Calculated properties

InGa5As6 (P1), neutral Ga vacancy (site 4 of 5), 24-atom cell | PBE+D3 (remark: doubtful) | net spin moment of the cell 0.384 μB | largest spin moment on one atom 0.054 μB